ferroelectric orthorhombic hafnium oxide, (Sr_Hf + Hᵢ) complex by HSE06 (remark: the host may rearrange around Sr_Hf–H_i(+2); the host may rearrange around Sr_Hf(+2)) -> binding energy of the complex for Fermi level at the host's own trapped hole's level (energy cost of separating the pair) -0.16 eV